DFT results

Fe1 Si2 Ti2 (space group C2/m, #12) by DFT (PBEsol) (remark: without LO-TO splitting) → highest optical phonon frequency at Γ 492 1/cm
YZrN2 (space group P4/mmm) by PET-OMat-S (machine-learned potential) (remark: without LO-TO splitting) → highest optical phonon frequency at Γ 508 1/cm
Ba1 Cu2 Si1 (space group Pmmn, #59) by DFT (PBEsol) (remark: without LO-TO splitting) → highest optical phonon frequency at Γ 322 1/cm
Ag1 Au1 Sb1 (space group F-43m, #216) by DFT (PBEsol) (remark: without LO-TO splitting) → highest optical phonon frequency at Γ 135 1/cm
Ba4 Cu1 Ir1 Zn2 (space group P-6m2, #187) by PET-OMat-S (machine-learned potential) (remark: without LO-TO splitting) → highest optical phonon frequency at Γ 172 1/cm
S1 Si1 Te1 (space group P2_1/c, #14) by rev-vdW-DF2 (remark: without LO-TO splitting) → highest optical phonon frequency at Γ 541 1/cm
Ag2 F8 Pd1 Sn1 (space group P-1, #2) by DFT (PBEsol) (remark: without LO-TO splitting) → highest optical phonon frequency at Γ 564 1/cm
Cu2 Y3 Zn4 (space group C2/m, #12) by MACE-MPA-0 (machine-learned potential) (remark: without LO-TO splitting) → highest optical phonon frequency at Γ 172 1/cm
Fe4 Mn1 Ni5 (space group P4/m, #83) by MACE-MPA-0 (machine-learned potential) (remark: without LO-TO splitting) → highest optical phonon frequency at Γ 256 1/cm
Al4 Cu3 Ir4 Mo1 (space group C2, #5) by PET-OMat-S (machine-learned potential) (remark: without LO-TO splitting) → highest optical phonon frequency at Γ 382 1/cm
Co4 Sn6 Y1 (space group I-42m, #121) by DFT (r2SCAN) (remark: without LO-TO splitting) → highest optical phonon frequency at Γ 264 1/cm
Au5CuSn6 (space group P-31m) by DFT (PBEsol) (remark: without LO-TO splitting) → highest optical phonon frequency at Γ 188 1/cm
RuIr5Ga4 (space group P4/mmm) by SevenNet-l3i5 (machine-learned potential) (remark: without LO-TO splitting) → highest optical phonon frequency at Γ 262 1/cm
Ca1 Pd2 Zn2 (space group I4/mmm, #139) by PET-OMat-S (machine-learned potential) (remark: without LO-TO splitting) → highest optical phonon frequency at Γ 222 1/cm
Al1 Mg2 Pt1 (space group P6_3/mmc, #194) by DFT (PBEsol) (remark: without LO-TO splitting) → highest optical phonon frequency at Γ 346 1/cm
Mg4GaSn5 (space group P4/mmm) by DFT (PBEsol) (remark: without LO-TO splitting) → highest optical phonon frequency at Γ 201 1/cm
N4 Nb1 Ti1 Zr2 (space group P-6m2, #187) by DFT (PBEsol) (remark: without LO-TO splitting) → highest optical phonon frequency at Γ 668 1/cm
Au1 Ga3 Sc4 (space group P4/mmm, #123) by DFT (PBEsol) (remark: without LO-TO splitting) → highest optical phonon frequency at Γ 248 1/cm
Cu1 Hf1 Ti1 (space group P4/mmm, #123) by PET-MAD-S 1.6 (machine-learned potential) (remark: without LO-TO splitting) → highest optical phonon frequency at Γ 247 1/cm
Al2 Cr1 Mn1 (space group P4mm, #99) by PET-OMat-S (machine-learned potential) (remark: without LO-TO splitting) → highest optical phonon frequency at Γ 416 1/cm
Ge4 Hf4 Ni1 (space group C2/m, #12) by DFT (PBEsol) (remark: without LO-TO splitting) → highest optical phonon frequency at Γ 298 1/cm
V1 W8 (space group I4/mmm, #139) by PET-OMat-S (machine-learned potential) (remark: without LO-TO splitting) → highest optical phonon frequency at Γ 280 1/cm
Co2 Hf3 Si4 (space group C2/m, #12) by MACE-MPA-0 (machine-learned potential) (remark: without LO-TO splitting) → highest optical phonon frequency at Γ 438 1/cm
Ga2 Mn2 Sn1 (space group P-3m1, #164) by PET-OMat-S (machine-learned potential) (remark: without LO-TO splitting) → highest optical phonon frequency at Γ 269 1/cm